Computed values

clean rutile TiO2 (110) surface, ordered monolayer of the amine C10H6F17N (R-NH2 → RNH2*, R = 1H,1H,2H,2H-perfluorodecyl), coverage 2.61 molecules nm⁻², 1 per surface cell; rev-vdW-DF2 (remark: this kind of calculation missed its lab check; sensitive to the slab's thickness; such tilts were far too large); tail-group tilt (from surface normal) 51 deg
hydroxylated wurtzite ZnO(0001), with 5.6 bridging OH per nm², ordered monolayer of the silanetriol C10H7F17O3Si (O-H* + R-Si(OH)3 → O-Si(OH)2R* + H2O, R = 1H,1H,2H,2H-perfluorodecyl), 2.77 molecules per nm², 1 per cell; rev-vdW-DF2 (remark: this kind of calculation missed its lab check; the polar slab has an unscreened field; such tilts were far too large; the silanes aren't cross-linked; protons moved, so the layer isn't quite the equation's product; includes a rearrangement of the surface); tail-group tilt (from surface normal) 46 deg
bare tetragonal W2N(001), of the β-Mo2N type, ordered monolayer of the thiol C18H38S (R-SH → RS* + ½ H2, R = octadecyl), 5.46 molecules per nm², 1 per cell; rev-vdW-DF2 (remark: this kind of calculation missed its lab check; such tilts were far too large); tail-group tilt (from surface normal) 22 deg
clean rutile GeO2 (110) surface, ordered monolayer of the phosphonic acid C10H6F17O3P (R-PO(OH)2 → RPO3H* + H*, R = 1H,1H,2H,2H-perfluorodecyl, H* on a surface anion), coverage 2.8 molecules nm⁻², 1 per surface cell; rev-vdW-DF2 (remark: this kind of calculation missed its lab check; sensitive to the slab's thickness; such tilts were far too large); tail-group tilt (from surface normal) 43 deg
pristine (111) facet of Al, ordered monolayer of C6H6O (R-OH → RO* + ½ H2, R = phenyl), coverage 3.63 molecules nm⁻², 1 per surface cell; rev-vdW-DF2 (remark: this kind of calculation missed its lab check; such tilts were far too large); tail-group tilt (from surface normal) 46 deg
unpassivated θ-TaN(0001), Ta-terminated, ordered monolayer of the amine C6H7N (R-NH2 → RNH2*, R = phenyl), coverage 3.36 molecules nm⁻², 1 per surface cell; rev-vdW-DF2 (remark: this kind of calculation missed its lab check; such tilts were far too large; a ring has leant over, and binds through its carbons); tail-group tilt (from surface normal) 105 deg
bare β-Ga2O3(010), ordered monolayer of the sulfonic acid C6H6O3S (R-SO3H → RSO3* + H*, R = phenyl, H* on a surface anion), 1.46 molecules per nm², 1 per cell; rev-vdW-DF2 (remark: this kind of calculation missed its lab check; such tilts were far too large); tail-group tilt (from surface normal) 75 deg
pristine (0001) facet of Re, ordered monolayer of the amine C10H6F17N (R-NH2 → RNH2*, R = 1H,1H,2H,2H-perfluorodecyl), coverage 3.81 molecules nm⁻², 1 per surface cell; rev-vdW-DF2 (remark: this kind of calculation missed its lab check; such tilts were far too large); tail-group tilt (from surface normal) 21 deg